| Formula | Case | Theory | Remark | Principal ¹¹B hyperfine value (smallest in size) [MHz] | Principal ¹¹B hyperfine value (middle in size) [MHz] | Principal ¹¹B hyperfine value (largest in size) [MHz] | Core-polarization part of the isotropic ¹¹B hyperfine coupling [MHz] |
|---|---|---|---|---|---|---|---|
| c-BN | complex of S substituting for N and H at an interstitial site (S_N–H_i), charge +1, spin 1/2, about Cs symmetry, nucleus: B with 1 H at 1.34 Å, 2 N at 1.46 Å and 1 S at 1.72 Å, with the most spin | hybrid DFT (HSE06) | this charge is never the stable one; in a test radical the isotropic part was over 25% off the all-electron value | 7.54 | 10.5 | 142 | -66.9 |